GaMnSSb in R3m / LDA (remark: not the ground state; doubtful: it includes the strain energy of another functional's geometry) / formation energy: 0.0 eV/atom
Cu$_{2}$O$_{4}$SnZn in P1 / BLYP (remark: doubtful: it includes the strain energy of another functional's geometry) / formation energy: -1.1 eV/atom